DFT results

a-Si$_2$N$_2$O with mixed termination (1.7 NH$_2$ + 3.4 OH + 3.4 NH per nm²), tetrakis(ethylmethylamido)hafnium adsorbed, 1.18 nm² supercell; r²SCAN+rVV10 (remark: not checked against measurements; crowded by its periodic images; one patch of a glass that a learned potential made; the slab has a lower form); molecular adsorption energy (negative if bound) -1.35 eV
bare TiN(100), MoCl5 adsorbed on a full inhibitor layer of acetylacetone (enol) (bound by Hacac → C5H7O2* + ½ H2; 3.4 per nm²), 1.78 nm² cell; r²SCAN+rVV10 (remark: not checked against measurements; the adsorbed precursor is ionized, so this holds only at about one per cell); molecular adsorption energy (negative if bound) -2.45 eV